Computed values

formula  method  remark  result
rutile-type RuO2(110) deposited on hexagonal MgB2(10-11)  r²SCAN+rVV10  -  work per unit area to separate the interface into two free surfaces 3.09 J/m^2; shortest nearest-neighbour distance across the interface 1.41 Å; contact potential difference Φ(RuO2) − Φ(MgB2) 1.90 eV
hexagonal close-packed Lu(10-11) deposited on half-Heusler YNiSb(110)  r²SCAN+rVV10  this method failed a lab check: work of separation  work per unit area to separate the interface into two free surfaces 2.36 J/m^2
rhombohedral Sb2TeSe2(0001) deposited on SnSe(100) (Pnma)  r²SCAN+rVV10  -  work per unit area to separate the interface into two free surfaces 0.34 J/m^2; shortest nearest-neighbour distance across the interface 3.49 Å
monoclinic Pd5B2(11-1) deposited on cubic ZrN(100)  r²SCAN+rVV10  -  work per unit area to separate the interface into two free surfaces 2.52 J/m^2; shortest nearest-neighbour distance across the interface 2.17 Å; contact potential difference Φ(Pd5B2) − Φ(ZrN) 2.71 eV
CsCl-type TiRe(100) deposited on rhombohedral Y6WO12(01-12)  r²SCAN+rVV10  this method failed a lab check: work of separation  work per unit area to separate the interface into two free surfaces 2.09 J/m^2
P21/m V2O5(001) on I4/mmm Th2N2Te(101)  r²SCAN+rVV10  -  work per unit area to separate the interface into two free surfaces 0.93 J/m^2; shortest nearest-neighbour distance across the interface 2.45 Å; interface dipole potential step ΔV 3.67 eV
MAX-phase Ti2GaN(0001) deposited on orthorhombic FeAl3Si2(001)  r²SCAN+rVV10  -  work per unit area to separate the interface into two free surfaces 4.06 J/m^2; shortest nearest-neighbour distance across the interface 2.47 Å; contact potential difference Φ(Ti2GaN) − Φ(FeAl3Si2) 0.15 eV
hexagonal Ru(0001) deposited on fcc Ni(111)  r²SCAN+rVV10  -  work per unit area to separate the interface into two free surfaces 4.75 J/m^2; shortest nearest-neighbour distance across the interface 2.40 Å; contact potential difference Φ(Ru) − Φ(Ni) -0.05 eV
tetragonal Zr3GeO8(001) deposited on trirutile-type Bi2MgO6(100)  r²SCAN+rVV10  -  work per unit area to separate the interface into two free surfaces 1.49 J/m^2; shortest nearest-neighbour distance across the interface 2.11 Å; interface dipole potential step ΔV 1.30 eV
BeO(10−10)–Ir(111) interface  r²SCAN+rVV10  this method failed a lab check: a work of adhesion's change between two substrates  reversible work per unit area to separate the interface into two free surfaces 0.67 J/m^2; Wad (capped at 2γ_metal) 0.67 J/m^2; Young–Dupré contact angle 140 deg
orthorhombic BiTi8O7(010) deposited on hexagonal Ti2AlC(0001)  r²SCAN+rVV10  -  work per unit area to separate the interface into two free surfaces 3.41 J/m^2; shortest nearest-neighbour distance across the interface 2.34 Å; contact potential difference Φ(BiTi8O7) − Φ(Ti2AlC) -1.63 eV
tetragonal ZnSnP2(100) deposited on tetragonal AlInP2(001) [zincblende (100)], coincidence cell 3  r²SCAN+rVV10  -  reversible work per unit area to separate the interface into two free surfaces 2.27 J/m^2; smallest atom-to-atom distance between the two slabs 2.36 Å; interfacial dipole shift -0.20 eV